monoclinic HfO2 (P2_1/c), nearest-neighbor Mg_Hf–Sn_Hf pair, minimum-energy configuration at every charge state by DFT (r2SCAN) (remark: the pair may not be bound; not checked against measurements) → minimum principal component of the elastic dipole tensor, charge state -4, Fermi level at the valence band maximum (positive for expansion) 14.1 eV, second-largest principal value of the elastic dipole tensor P_ij at q = -4 with the Fermi level at the valence band edge (positive sign for expansion) 18.0 eV, largest principal elastic dipole component, q = -4, Fermi level referenced to and set at the VBM (positive sign for lattice dilation) 38.0 eV
breaking of the Al-O bond in a cluster model of Al2O3, AlCl2(H2O)-OAl(OH)2(H2O), on reaction with F⁻ in the aqueous phase, with 3 extra explicit water molecules and 1 M etchant, route where the new group first attaches to the metal by ωB97M-V/SMD//B3LYP-D4 (remark: this method missed its lab check; the metal has fewer neighbors than in many solids, so may react far more easily than its film; the metal may hold too few waters; ωB97M-V's barriers on metals are below measured ones; forms with a further bridge, which can be much lower, were left out) → Gibbs free energy of activation ΔG‡ at 25 °C for the greatest climb from the reactants or any previously reached minimum 48.8 kJ/mol, log10 of the Eyring rate constant per bond (s⁻¹) at 25 °C and 1 M etchant 4.2
pristine TiN(100), O atom (in C4H10O3P; bonded to H and P) of reacted BuPO3H2 (split into C4H10O3P (on Ti) and H (on Ti)), adsorption density 0.56 nm⁻² by r2SCAN ΔSCF on r2SCAN+rVV10 geometries (remark: not checked against measurements; other products may be lower; the hole is probably overscreened in this small cell) → core-level O 1s binding-energy shift (relative to O bonded to H and P in gaseous BuPO3H2, after adding the adsorbate-free surface's work function) -4.26 eV, final-state (screening) part of the O 1s shift (relative to O bonded to H and P in gaseous BuPO3H2, after adding the adsorbate-free surface's work function) -2.53 eV
H-adsorbed GaN(10-10) (θ = 8.1 H/nm², initially adsorbate-free surface), 0.99 nm² supercell by r2SCAN+rVV10 → Q_Bader (mean, before modification) of surface Ga that ends up bonded to 1 added H 1.55 e, mean net atomic charge (Bader) after modification, surface Ga with 1 added H neighbours 1.51 e, pre-modification average Ga–N back-bond distance (bonds that remain unbroken) at surface Ga sites that bind 1 added H 1.867 angstrom, final mean length of surviving Ga–N back bonds at surface Ga coordinated by 1 added H 1.963 angstrom
short-circuited metal-ferroelectric-metal capacitor of P4mm PbZr0.5Ti0.5O3(001) with SrO-terminated SrVO3(001) as the metal, 17 cation planes thick, ending in (Zr,Ti)O2, ordered alloy, cubic perovskite SrVO3 strained to fit the film, abrupt single-domain model, at the interface that the polarization points toward by r2SCAN+rVV10 (remark: not checked against measurements) → Ti(film)–O(electrode) contacts per unit interface area 3.1 per nm², shortest contact distance between film Ti and electrode O atoms 1.80 angstrom, mean contact distance between the film's titanium and the electrode's oxygen atoms 1.80 angstrom, Zr(film)–O(electrode) contacts per unit interface area 3.1 per nm², shortest contact distance between film Zr and electrode O atoms 1.97 angstrom, mean contact distance between the film's zirconium and the electrode's oxygen atoms 1.97 angstrom
hafnon (HfSiO4), point defect Ni_Hf by hybrid DFT (HSE06) (remark: this method missed its lab check on levels) → FWHM at 300 K of the luminescence from electron capture by a centre of charge -1 0.71 eV
amorphous In-Zn-O with In:Zn = 1:3, O atom (bonded to 1 In and 3 Zn; 3.11 Å from the defect) at interstitial H (charge +1; as a hydroxyl; nearest metals Zn at 2.4 Å, Zn at 2.4 Å, Zn at 2.6 Å, Zn at 2.6 Å and In at 2.6 Å) by DFT (r2SCAN) (remark: such values missed their lab check; a learned potential made the glass) → C_Q(¹⁷O) -1.73 MHz, asymmetry parameter η of the electric field gradient tensor 0.13
amorphous SiO2 with 4.1 OH per nm², etch step (*O)SiF3 + HCl(g) + NH3(g) → *OH + NH3(g) + SiClF3(g) (HCl breaking the last Si-O back bond, with NH3 as the proton's relay; once the site has reacted with 2 HF), at the Si that starts bonded to F at 1.56, F at 1.57, F at 1.57 and O at 1.60 Å, whose 1.60 Å bond breaks, 1.45 nm² cell by HSE06-D3(BJ)//r2SCAN+rVV10 (remark: r2SCAN+rVV10 missed its lab check on barriers; a barrierless path may exist; a higher saddle may lie on the way; one patch of a glass that a learned potential made; one site of one small amorphous model; the product is barely a minimum; the saddle covers only a later part of the step; the saddle covers only part of the step; the surface is metastable, as it has a lower form) → backward activation energy E_a,b (adsorbed products as reference) 0.00 eV
ordered Hf0.5Zr0.5O2 (Pc), nearest-neighbor C_O–Sc_Hf pair, +1 charge state, polar o-phase, Hf and Zr ordered on alternate (001) planes, O site with O–Hf = 2.04–2.13 Å (×2) and O–Zr = 2.17 Å (×1) by DFT (r2SCAN) (remark: the ground state's spin is unsure) → Bader effective charge of an individual Zr atom at a distance of 3.2 Å from the defect center 2.50 e, O Bader charge averaged over 3 atoms located 3.3 Å from the center of the defect -1.34 e, Bader effective charge of an individual Zr atom at a distance of 3.3 Å from the defect center 2.63 e, Bader effective charge of an individual O atom at a distance of 3.6 Å from the defect center -1.34 e, Bader effective charge of an individual O atom at a distance of 3.7 Å from the defect center -1.33 e, Bader effective charge of an individual Zr atom at a distance of 3.9 Å from the defect center 2.67 e
amorphous Ga-Zn-O with Ga:Zn = 5:1, Ga atom (bonded to 4 O; 3.22 Å from the defect) at an O vacancy with one H 2.1 Å away (charge -1; as H on metal; the missing O was bonded to 3 Ga; the metals nearest to the vacant site are Ga at 1.5 Å, Ga at 1.6 Å, Ga at 2.1 Å, Ga at 3.2 Å and Zn at 3.3 Å) by DFT (r2SCAN) (remark: not checked against measurements; a learned potential made the glass; metals trap two of the electrons; without the cell's charged background, about 0.2 eV higher per unit of positive charge; with the core hole its sign may differ) → initial-state Ga 1s core-level shift (CLS) from the mean Ga binding energy in the defect-free film 0.12 eV, initial-state contribution to the Ga 1s binding energy shift, referenced to the same atom with no defect present -0.11 eV
splitting of surface-bound Si2H6 into 2 surface-bound SiH3 fragments on molybdenum(110) with a pre-existing fluorine coverage of 7.1 atoms per nm², supercell area of 1.12 nm² by rev-vdW-DF2 (remark: this method missed its lab check on clean surfaces' barriers; the layer rearranges into a higher form than its reference, and a lower one may exist; no saddle, and the path may rise further) → apparent barrier along the proposed path, referenced to the gas-phase reactant -3.24 eV
Si_Hf point defect close to the interface of amorphous HfO2 on amorphous In3GaZn2O8, 6-coordinated site (all O) in amorphous In3GaZn2O8, 0.2 Å away from interface 1 by hybrid DFT (HSE06) (remark: one site in one model) → total spin moment in charge state +2 0.00 μ_B, length of the shortest bond formed by the Si atom, with O, charge state +2 1.604 angstrom, IAO charge of the Si atom, charge state +2 1.66 e
second intermediate in the aqueous cleavage of the Si-Ge bond of Si(OH)F2-GeH3 (a cluster model of SiGe) by F⁻, 3 further explicit waters, etchant at 1 mol/L, associative path; at this point: with the bond broken and a new group on the center by ωB97M-V/SMD//B3LYP-D4 → intrinsic atomic orbital (IAO) charge on the Si center 2.12 e, IAO partial charge of the leaving germanium atom -0.39 e
unsupported (100) nanosheet comprising 6 cationic layers of orthorhombic Pca21-Hf0.5Zr0.5O2, polar axis c, Hf and Zr in alternate planes, 1×2 cell, bare, doped with 1 Ce for Hf per 51 Å² cell, dopants in the second cation layer at the face with the lower vacuum level before doping by one-shot HSE06 on r2SCAN+rVV10 orbitals and geometries (remark: not checked against measurements; the k-mesh can miss a band edge) → E_vac − E_VBM at the face with the higher vacuum level before doping 8.35 eV, I_P at the lower-vacuum-level face (pre-doping) 8.11 eV, EA on the side with the higher vacuum level before dopant incorporation 3.89 eV, electron affinity at the face with the lower vacuum level before doping 3.64 eV, theoretical E_g (counting any surface states) 4.5 eV
amorphous Ga-Zn oxide (Ga:Zn = 2:1), O atom (bonded to 3 Ga; 3.05 Å from the defect) at an O vacancy holding one H (charge +1; as H on metal; the missing O was bonded to 3 Ga; nearest metals Ga at 1.8 Å, Ga at 1.9 Å, Ga at 2.8 Å, Ga at 3.5 Å and Ga at 3.7 Å) by HSE06 on r2SCAN geometries (remark: such values missed their lab check; a learned potential made the glass; includes a lasting rearrangement of the glass; the sign means little, as η is near 1) → C_Q(¹⁷O) 5.50 MHz
bare Al(111), F atom (in F4Mo; bonded to Mo) of reacted MoF6 (split into F4Mo (on Al) and 2 × F (on Al)), coverage 0.91 per nm² by r2SCAN ΔSCF on r2SCAN+rVV10 geometries (remark: not checked against measurements; other products may be lower) → F 1s binding energy shift relative to F bonded to Mo in gas-phase MoF6 (work function of the adsorbate-free surface added) -5.35 eV, F 1s BE shift, initial-state part (adsorbate-free surface WF added, reference: F bonded to Mo in gas-phase MoF6) -2.31 eV, electronic relaxation part of the work-function-corrected fluorine 1s XPS shift vs. F attached to Mo in MoF6 vapour (Φ of the adsorbate-free surface added) -3.04 eV
amorphous In-Zn-O with In:Zn = 1:2, O atom (bonded to 1 In and 3 Zn; 3.28 Å from the defect) at an O vacancy with two H 4.1 and 4.2 Å away (charge 0; as two H on metals; the missing O was bonded to 4 In; the metals nearest to the vacant site are In at 2.3 Å, In at 2.6 Å, In at 2.6 Å, In at 2.8 Å and Zn at 3.0 Å) by LAK on r2SCAN geometries (remark: such values missed their lab check; a learned potential made the glass) → C_Q(¹⁷O) -2.26 MHz
rutile SnO2 (P42/mnm), Ni on Sn's site, net spin 3 μB at charge -1 and 2 μB at charge -2 by DFT (r2SCAN) (remark: the spin is unsure; such energies were too low in their lab check) → vertical optical ionization energy, electron to the conduction band, initial charge state -2 0.86 eV, classical (Franck-Condon) emission energy for radiative hole capture at charge -2 0.92 eV
amorphous In-Ga-Zn oxide (In:Ga:Zn = 2:1:3), O atom (bonded to 2 Ga and 1 Zn at 1.84 to 1.97 Å), defect-free, quenched sample 5 by HSE06 on r2SCAN geometries (remark: such values missed their lab check; a learned potential made the glass) → C_Q(¹⁷O) 3.25 MHz
H-covered Si(001)-2×1, reaction GeH3SiH3(g) + H* → SiH3* + GeH4(g) (exchange with a surface group; the molecule's Si atom gives one of its own H atoms to the leaving group, and takes the surface's) at a surface Si atom, 2.36 nm² cell by HSE06-D3(BJ)//r2SCAN+rVV10 (remark: its k-points omit Γ, so the gap may be too wide) → E_LUMO of the reacted slab vs. vacuum (any gas-phase product removed) -3.22 eV
cubic BAs (F-43m), Ni on B's site, net spin 3 μB at charge 0 and 2 μB at charge -1 by DD-r2SCAN (remark: such values missed their lab check) → vertical photoluminescence energy for electron capture at charge 0 1.07 eV, vertical optical ionization energy, electron to the conduction band, initial charge state -1 1.39 eV, classical (Franck-Condon) emission energy for radiative hole capture at charge -1 0.49 eV, vertical absorption energy for exciting a valence band electron to the defect at charge 0 0.81 eV
gas-phase oxidative addition Rh(EtCp)(CO) + CH3CH2I → Rh(C2H5)(EtCp)I(CO) by ωB97M-V//ωB97X-D3(BJ) (remark: this method missed its lab check on activation energies; backside and radical paths weren't searched) → Δ‡H at 298 K (singlet PES, referenced to separated reactants) -11.5 kJ/mol
amorphous In-Ga-Zn oxide (In:Ga:Zn = 2:3:1), O atom (bonded to 1 In and 2 Ga; 2.65 Å from the defect) at interstitial H (charge -1; as H on metal; nearest metals Ga at 1.5 Å, Ga at 2.4 Å, Ga at 2.8 Å, Ga at 3.1 Å and Ga at 3.3 Å) by HSE06 on r2SCAN geometries (remark: such values missed their lab check; a learned potential made the glass; usually not the lowest form at this charge; includes a lasting rearrangement of the glass) → C_Q(¹⁷O) 4.90 MHz
amorphous InGaZnO4 of low density (5.24 g/cm³), O atom (neighbours Ga at 1.96 Å (which has 5 O), In at 2.08 Å (5 O), In at 2.14 Å (4 O); 3.33 Å from the defect) at an O vacancy holding one H (charge 0; as H on metal; the missing O was bonded to 2 In and 1 Ga; nearest metals Ga at 2.0 Å, In at 2.3 Å, In at 2.9 Å, Ga at 3.0 Å and In at 3.5 Å) by LAK on r2SCAN geometries (remark: a learned potential made the glass; it may ionize in a larger cell; this form is never the stable one in HSE06) → N_s↑ − N_s↓ in the atom's PAW sphere 0.006 electrons, α minus β p-electron population in the atom's PAW sphere 0.058 electrons